Within DFT-r2SCAN, a Si dangling bond (backed by three O) near the interface of SiO2 on Si(001) (model 3) (3.6 Å into the amorphous SiO2 from interface 2, total charge 0, reaction: Si-H + NH3 → Si-NH2 + H2) (remark: one path at one site in one model; not checked against measurements) is found to have a transition state (TS) energy with the non-interacting neutral passivated defect and NH3 gas molecule as the reference of 1.39 eV.